Calculated properties

Q: What does PBEsol on HSE06 geometries give for Mn_Zn in wurtzite ZnO in P6₃mc (charge +1, spin 2, about Cs symmetry, nucleus: Zn with 4 O at 1.95 to 2.00 Å, 3.28 Å from the atom with the most spin)?
A: The ⁶⁷Zn electric quadrupole coupling e²qQ/h is 10.9 MHz and the spin density integrated over the atom's Voronoi cell is 0.008 electrons.